{"compound": "O vacancy with 2 N in place of 2 O beside it near the interface of amorphous Al2O3 on amorphous InGaZnO4", "system": "0.7 Å into the amorphous InGaZnO4 from interface 2", "method": "HSE06", "remark": "one site in one model; shallow levels aren't counted; the defect moves or rebonds away from this site; includes a wider rearrangement of the stack", "q(EF = E_VBM), a-InGaZnO4 [e]": 4, "charge state of lowest formation energy at the conduction band minimum of amorphous InGaZnO4 [e]": 0.00}